* B2 IrAl (Pm-3m), at 2 GPa: optB88-vdW atomic volume 13.8 Å3/atom
* HfNb3O8 (Immm), +3.6% biaxial strain in the (010) plane: PBEsol mean density of states in a window of roughly ±0.4 eV centred on EF 0.488 states/eV per atom
* Nb1 O6 Sb1 Ti1 (P-1), -1% biaxial strain in the (001) plane: PBEsol atomic volume 12.0 Å3/atom
* TlGaTeSe (Ama2): PBEsol atomic volume 27.5 Å3/atom